## W [Im-3m], interstitial phosphorus (P_{i}), p(P2) = 1 bar, compound formation neglected
RPBE on rescaled r²SCAN geometries results
remark: not checked against measurements
common logarithm of the equilibrium P-to-host atom ratio in solid solution at 100 °C: -70.0
common logarithm of the equilibrium P-to-host atom ratio in solid solution at 400 °C: -40.9
common logarithm of the equilibrium P-to-host atom ratio in solid solution at 800 °C: -27.3

## TiSi2 [Fddd], interstitial phosphorus (P_{i}), P kicks out one Si and occupies its site, PH3 and H2 partial pressures of 1 bar each, neglecting compound formation
r2SCAN results
remark: not checked against measurements; a lower, broken-up form of the interstitial isn't counted
common logarithm of the equilibrium P-to-host atom ratio in solid solution at 100 °C: -27.7
common logarithm of the equilibrium P-to-host atom ratio in solid solution at 400 °C: -14.7
common logarithm of the equilibrium P-to-host atom ratio in solid solution at 800 °C: -8.5

## Mo [Im-3m], interstitial P, under 1 bar of P2, if no compound forms
r²SCAN+rVV10 on rescaled r²SCAN geometries results
remark: not checked against measurements
common logarithm of the equilibrium P-to-host atom ratio in solid solution at 100 °C: -43.7
common logarithm of the equilibrium P-to-host atom ratio in solid solution at 400 °C: -26.3
common logarithm of the equilibrium P-to-host atom ratio in solid solution at 800 °C: -18.2

## NiAl [Pm-3m], interstitial phosphorus (P_{i}), p(P2) = 1 bar, compound formation neglected
r²SCAN+rVV10 on rescaled r²SCAN geometries results
remark: not checked against measurements
common logarithm of the equilibrium P-to-host atom ratio in solid solution at 100 °C: -47.7
common logarithm of the equilibrium P-to-host atom ratio in solid solution at 400 °C: -28.1
common logarithm of the equilibrium P-to-host atom ratio in solid solution at 800 °C: -19.0

## NiSi [Pnma], interstitial phosphorus (P_{i}), P kicks out one Ni and occupies its site, PH3 and H2 partial pressures of 1 bar each, neglecting compound formation
r²SCAN+rVV10 on rescaled r²SCAN geometries results
remark: not checked against measurements
common logarithm of the equilibrium P-to-host atom ratio in solid solution at 100 °C: -34.3
common logarithm of the equilibrium P-to-host atom ratio in solid solution at 400 °C: -18.8
common logarithm of the equilibrium P-to-host atom ratio in solid solution at 800 °C: -11.5

## CuAl2 [I4/mcm], interstitial phosphorus (P_{i}), p(P2) = 1 bar, compound formation neglected
RPBE on rescaled r²SCAN geometries results
remark: not checked against measurements
common logarithm of the equilibrium P-to-host atom ratio in solid solution at 100 °C: -7.6
common logarithm of the equilibrium P-to-host atom ratio in solid solution at 400 °C: -6.2
common logarithm of the equilibrium P-to-host atom ratio in solid solution at 800 °C: -5.4

## Cu [Fm-3m], P trapped at a vacancy, equilibrated vacancies, P_PH3 = P_H2 = 1 bar, provided no compound phase forms
RPBE on rescaled r²SCAN geometries results
remark: not checked against measurements; beyond the dilute limit, so only a formal value
common logarithm of the equilibrium P-to-host atom ratio in solid solution at 400 °C: -1.0
common logarithm of the equilibrium P-to-host atom ratio in solid solution at 800 °C: 0.1